compound  space group  theory  remark  net magnetic moment [μB/atom]
Y7WMo8F48  R-3  r2SCAN+U  the magnetic order is undecided  0.33
CrGe3S8F48  C2/m  r2SCAN+rVV10  the magnetic order is undecided  0.03
CdZn$_4$S$_5$  R3m  DFT-r2SCAN  -  0.00
Hg3SnO2F6  P-3m1  HSE06+D3  -  0.00
alpha-NdB$_3$O$_6$  -  DFT-r2SCAN  4f moments left out  0.00
Cd$_2$Sn$_2$As$_3$P  C2  DFT-r2SCAN  -  0.00
HfFeAl  Cmcm  DFT-r2SCAN  -  0.00
(SeF6)11(TeF6)  P-3  optB86b-vdW  -  0.00
β-Ge$_3$N$_4$  P6$_3$/m  r2SCANh  -  0.00
MgSb$_2$Te$_4$  R-3m  HSE06+D3  -  0.00
LaZn$_2$  Imma  DFT-r2SCAN  -  0.00
Pd2TiIn  Fm-3m  r2SCAN+rVV10  -  0.00